DFT results

## rhombohedral BiFeO3 (R3c), +1.2% biaxial strain in the (0001) plane
SevenNet-0 (machine-learned potential) results
E(ε) − E(0): 2.497 meV/atom
average in-plane normal stress (+ tensile, − compressive): 2.571 GPa

## Nb<sub>2</sub>Se<sub>3</sub>Te, 2D sheet, +1% equibiaxial in-plane strain
CHGNet 0.3.0 (machine-learned potential) results
E(ε) − E(0): 1.493 meV/atom
mean in-plane 2D stress (positive = tensile): 0.679 N/m

## GeBi<sub>2</sub>Te<sub>4</sub> (R-3m, #166), (0001)-plane biaxial strain: -1%
LDA results
E(ε) − E(0): 1.558 meV/atom
average in-plane normal stress (+ tensile, − compressive): -0.785 GPa

## GaAlSb<sub>2</sub> (Pm, #6), -0.8% [010] uniaxial strain
CHGNet 0.3.0 (machine-learned potential) results
E(ε) − E(0): 0.110 meV/atom
stress along the uniaxial loading direction (positive for tension): -0.156 GPa

## In8TeSSe6 (Cm), +0.8% biaxial strain in the (100) plane
PET-MAD-S 1.6+D3(BJ) (machine-learned potential) results
E(ε) − E(0): 1.015 meV/atom
average in-plane normal stress (+ tensile, − compressive): 0.653 GPa

## WMoN2 (P-3m1), +2% biaxial strain in the (0001) plane
PET-OMat-S (machine-learned potential) results
E(ε) − E(0): 15.96 meV/atom
average in-plane normal stress (+ tensile, − compressive): 12.01 GPa

## NbTi<sub>3</sub>O<sub>8</sub> (C222, #21), sheared by +4.5% between the [100] and [010] axes
CHGNet 0.3.0 (machine-learned potential) results
E(ε) − E(0): 1.183 meV/atom
τ: 0.704 GPa

## beta-quartz SiO<sub>2</sub>, (10-10)-plane biaxial strain: +1.2%
PET-OMat-S (machine-learned potential) results
E(ε) − E(0): 2.619 meV/atom
average in-plane normal stress (+ tensile, − compressive): 2.492 GPa

## In<sub>2</sub>Si<sub>2</sub>O<sub>7</sub> (C2/m, #12), +2.4% [100] uniaxial strain
PBEsol results
E(ε) − E(0): 3.917 meV/atom
stress along the uniaxial loading direction (positive for tension): 4.436 GPa

## SnC (P6<sub>3</sub>mc, #186), (0001)-plane biaxial strain: +1%
SevenNet-0 (machine-learned potential) results
E(ε) − E(0): 3.353 meV/atom
average in-plane normal stress (+ tensile, − compressive): 3.225 GPa

## TiTaNbCo<sub>9</sub> (Amm2, #38), -4.5% [001] uniaxial strain, lateral dimensions fixed
PBE results
E(ε) − E(0): 21.55 meV/atom
stress along the uniaxial loading direction (positive for tension): -19.51 GPa

## GeSi4 (R3m), +1% biaxial strain in the (10-10) plane
Tersoff (force field) results
E(ε) − E(0): 2.355 meV/atom
average in-plane normal stress (+ tensile, − compressive): 1.825 GPa